r²SCAN predicts that TaVO5 (010) (P2_1/m, monoclinic) (7.4 Å thick) has an average nearest-neighbor distance of 1.770 Å, a film thickness t from the outermost nuclear positions of 6.278 Å and a shortest interatomic contact of 1.610 Å.